Computed values

| compound | symmetry | case | method | E_surf [J m⁻²] |
|---|---|---|---|---|
| rhombohedral CsBiTe2 | R-3m, #166 | (10-11) slab | r2SCAN+rVV10 | 0.34 |